First-principles data

We ran SCAN on Tl2VCS [P-6m2] (non-spin-polarized) and found that its near-Fermi-level density of states (DOS, window half-width ≈ 0.4 eV) is 0.600 states/eV per atom and its ΔE with respect to the FM-initialized state is 358.0 meV per V atom.
We ran PBE+D3(BJ) on Ca5Ge3H [I4/mcm] (remark: doubtful) and found that its near-Fermi-level density of states (DOS, window half-width ≈ 0.4 eV) is 0.424 states/eV per atom.
We ran r2SCAN on MgNi4S6 [R-3] (-0.5% axial strain in the [0001] direction) and found that its near-Fermi-level density of states (DOS, window half-width ≈ 0.4 eV) is 0.580 states/eV per atom, its ΔE vs. the undeformed cell is 0.176 meV/atom and its longitudinal stress in uniaxial tension (+) or compression (−) is -0.663 GPa.
We ran PBEsol on PdPt2Ni9 [P4/mmm] and found that its near-Fermi-level density of states (DOS, window half-width ≈ 0.4 eV) is 1.536 states/eV per atom, its spin polarization near the Fermi level is -61.24 % and its largest single-site spin moment (m_max) is 0.739 Bohr magnetons.
When PtGe2 [Pnnm] is calculated with RPBE, the near-Fermi-level density of states (DOS, window half-width ≈ 0.4 eV) is 0.351 states/eV per atom.
We ran PBEsol on Pt3Ag2Cu7 [P-4m2] and found that its near-Fermi-level density of states (DOS, window half-width ≈ 0.4 eV) is 0.409 states/eV per atom.
When YVAs2 [P4/mmm] (biaxial ε∥ = +3%, (001) plane) is calculated with PBEsol, the near-Fermi-level density of states (DOS, window half-width ≈ 0.4 eV) is 0.818 states/eV per atom, the largest single-site spin moment (m_max) is 1.988 Bohr magnetons, the ΔE vs. the undeformed cell is 24.28 meV/atom and the ⟨σ∥⟩ (tension positive) is 5.991 GPa.
We ran PBE on ZrMo5N6 [C2/m] (+3% biaxial strain in the (010) plane) and found that its near-Fermi-level density of states (DOS, window half-width ≈ 0.4 eV) is 0.438 states/eV per atom.
When TaVS5 [P2/m] is calculated with SCAN, the near-Fermi-level density of states (DOS, window half-width ≈ 0.4 eV) is 0.427 states/eV per atom.
We ran PBE on FeCoNi2Si8 [P4mm] and found that its near-Fermi-level density of states (DOS, window half-width ≈ 0.4 eV) is 0.337 states/eV per atom.
In experiments on unstrained MnSe2 (pyrite, Pa-3), the ordered moment is 5 μB (for Mn). We ran r2SCAN+rVV10 on MnSe2 [Pa-3] (biaxial ε∥ = +3%, (001) plane) (remark: not the ground state) and found that its near-Fermi-level density of states (DOS, window half-width ≈ 0.4 eV) is 0.430 states/eV per atom, its spin polarization near the Fermi level is 13.17 % and its largest single-site spin moment (m_max) is 3.356 Bohr magnetons.
We ran PBE on TaNbC2 [R-3m] and found that its near-Fermi-level density of states (DOS, window half-width ≈ 0.4 eV) is 0.339 states/eV per atom.
When Cd7SeTe6 [R-3m] is calculated with PBE (remark: doubtful), the near-Fermi-level density of states (DOS, window half-width ≈ 0.4 eV) is 0.321 states/eV per atom.
When H3Cu2O3Cl [R-3m] is calculated with PBEsol, the near-Fermi-level density of states (DOS, window half-width ≈ 0.4 eV) is 0.417 states/eV per atom.
When HfTiRu2O8 [P2/m] is calculated with PBE (remark: doubtful: the average over energy may be far from the value at the Fermi level itself, and can even change the other way), the near-Fermi-level density of states (DOS, window half-width ≈ 0.4 eV) is 0.662 states/eV per atom.
When Ge2SiC [Pmm2] is calculated with GFN1-xTB (tight binding), the near-Fermi-level density of states (DOS, window half-width ≈ 0.4 eV) is 0.232 states/eV per atom.
We ran LDA on WReSe2Te2 [P3m1] and found that its near-Fermi-level density of states (DOS, window half-width ≈ 0.4 eV) is 0.472 states/eV per atom and its largest single-site spin moment (m_max) is 0.027 Bohr magnetons.
When Ba3ZrRu2O9 [P63/mmc] is calculated with PBEsol, the near-Fermi-level density of states (DOS, window half-width ≈ 0.4 eV) is 0.449 states/eV per atom.
We ran RPBE on VNbO4 [I41md] (ferromagnetic configuration) and found that its near-Fermi-level density of states (DOS, window half-width ≈ 0.4 eV) is 0.379 states/eV per atom, its spin polarization near the Fermi level is 90.00 % and its largest single-site spin moment (m_max) is 1.348 Bohr magnetons.
We ran r2SCAN+D3(BJ) on AlAs [Cmcm] and found that its near-Fermi-level density of states (DOS, window half-width ≈ 0.4 eV) is 0.305 states/eV per atom.
When ZrMo2SnS8 [P2] is calculated with GFN1-xTB (tight binding) (remark: doubtful: it relaxed to a cell whose proportions differ from the given one's by over 8%), the near-Fermi-level density of states (DOS, window half-width ≈ 0.4 eV) is 0.567 states/eV per atom.
When Si7C4Ge3 [Cm] (+3% axial strain in the [001] direction) is calculated with PBE, the near-Fermi-level density of states (DOS, window half-width ≈ 0.4 eV) is 0.140 states/eV per atom, the ΔE vs. the undeformed cell is 5.823 meV/atom and the longitudinal stress in uniaxial tension (+) or compression (−) is 4.864 GPa.
When HgBa2Ca2Zn3O8 [P4/mmm] is calculated with r2SCAN, the near-Fermi-level density of states (DOS, window half-width ≈ 0.4 eV) is 0.113 states/eV per atom.
We ran LDA on Ge7Sn5 [R3] and found that its near-Fermi-level density of states (DOS, window half-width ≈ 0.4 eV) is 0.111 states/eV per atom.